First-principles data

Lu3CuGeS7 (space group P63) (at 5 GPa) was studied in HSE, where its dilatation ΔV/V equals -6.912 %. Within r²SCAN, PdNi4Cu4In3 (space group P3m1) (at 9 GPa) is found to have a dilatation ΔV/V of -5.170 %. Y2Ag (space group P-62m) (at 2 GPa) was studied in r²SCAN, where its dilatation ΔV/V equals -3.235 %. Within r²SCAN, Ni9Al2Si (space group P4/mmm) (at 3 GPa) is found to have a dilatation ΔV/V of -1.350 %. Within r²SCAN+D3(BJ), NbW3SSe7 (space group P3m1) (at 4.5 GPa) is found to have a dilatation ΔV/V of -7.016 %. TaTi3Si4C8 (space group R3m) (at 4 GPa) was studied in r²SCAN, where its dilatation ΔV/V equals -1.960 %. SiGe7 (space group P-4m2) (at 6 GPa) was studied in r²SCAN, where its dilatation ΔV/V equals -6.594 %. Within HSE, Ga3Al5PAs7 (space group R3m) (at 1.5 GPa) is found to have a dilatation ΔV/V of -1.868 %. W3S2Se2Te2 (space group P3m1) (at 1 GPa) was studied in HSE06+D3, where its dilatation ΔV/V equals -2.508 %. mu-Mo6Co7 (at 1.5 GPa) was studied in GGA-PBEsol, where its dilatation ΔV/V equals -0.507 %. Mn3Ga (space group P63/mmc) (at 4 GPa) was studied in GGA-PBEsol (remark: not the ground state), where its dilatation ΔV/V equals -1.809 %. TiNiGe (space group P-62m) (at 20 GPa) was studied in r²SCAN, where its dilatation ΔV/V equals -9.043 %. Ga6NP4As (space group P3m1) (at 5 GPa) was studied in r²SCAN, where its dilatation ΔV/V equals -4.850 %. EuCu2Si2 (space group I4/mmm) (at 16 GPa) was studied in GGA-PBEsol, where its dilatation ΔV/V equals -10.74 %. Ga2S3 (space group R-3m) (at 6 GPa) was studied in r²SCAN+D3(BJ), where its dilatation ΔV/V equals -9.520 %. In4Al2N3Sb3 (space group P3m1) (at 0.5 GPa) was studied in r²SCAN+rVV10, where its dilatation ΔV/V equals -1.046 %. CO2 (space group P42/mnm) (at 2 GPa) was studied in HSE06+D3 (remark: doubtful: two programs disagree under rVV10), where its dilatation ΔV/V equals -14.89 %. Nb8Re (space group I4/mmm) (at 12 GPa) was studied in r²SCAN, where its dilatation ΔV/V equals -5.491 %. Within r²SCAN, Cu6Ge (space group R-3m) (at 6 GPa) is found to have a dilatation ΔV/V of -3.595 %. Co3CuAl2 (space group P3m1) (at 4.5 GPa) was studied in GGA-PBEsol, where its dilatation ΔV/V equals -2.604 %. GeC (space group P3m1) (at 4 GPa) was studied in HSE, where its dilatation ΔV/V equals -1.938 %. Mg3Pb4S7 (space group R-3m) (at 1.5 GPa) was studied in r²SCAN, where its dilatation ΔV/V equals -2.190 %. C5H9NO3S (space group P1) (at 1.5 GPa) was studied in r²SCAN+D3(BJ), where its dilatation ΔV/V equals -7.465 %. Zr6ZnSb2 (space group P-62m) (at 2 GPa) was studied in r²SCAN, where its dilatation ΔV/V equals -1.669 %. Within r²SCAN, In3GaNAs3 (space group R3m) (at 8 GPa) is found to have a dilatation ΔV/V of -9.713 %. Within r²SCAN, SbSO (space group I4/mmm) (at 6 GPa) is found to have a dilatation ΔV/V of -6.285 %. Pb2Cd3SeTe4 (space group I4mm) (at 6 GPa) was studied in r²SCAN, where its dilatation ΔV/V equals -9.582 %. Within r²SCAN, Pb4Fe3O8Cl (space group P4/mmm) (at 12 GPa) is found to have a dilatation ΔV/V of -11.30 %. Within r²SCAN, RhCu7 (space group P-6m2) (at 7.5 GPa) is found to have a dilatation ΔV/V of -4.542 %. Hf6VSb2 (space group P-62m) (at 3 GPa) was studied in r²SCAN, where its dilatation ΔV/V equals -2.332 %. MoZrTi2O8 (space group P422) (at 3 GPa) was studied in r²SCAN, where its dilatation ΔV/V equals -1.242 %. Mo3S2Te4 (space group P3m1) (at 3 GPa) was studied in r²SCAN+D3(BJ), where its dilatation ΔV/V equals -5.986 %.